DFT results

| compound | symmetry | functional | interband part of Im ε(ω) at a photon energy of 0.5 eV | interband part of Im ε(ω) at a photon energy of 0.75 eV | interband part of Im ε(ω) at a photon energy of 1 eV | interband part of Im ε(ω) at a photon energy of 1.25 eV | interband part of Im ε(ω) at a photon energy of 1.5 eV | interband part of Im ε(ω) at a photon energy of 2 eV |
|---|---|---|---|---|---|---|---|---|
| YZnGe | P63/mmc | DFT (r2SCAN) | 0.46 | 4.1 | 25 | 28 | 23 | 24 |
| Cu7Ag | P-1, no. 2 | DFT (r2SCAN) | 7.5 | 2.0 | 0.81 | 0.42 | 0.29 | 7.0 |
| Rh6SiB3 | P21/m | DFT (r2SCAN) | 94 | 64 | 42 | 31 | 22 | 15 |
| Mg5Ag | P-62m | DFT (r2SCAN) | 57 | 24 | 32 | 99 | 61 | 16 |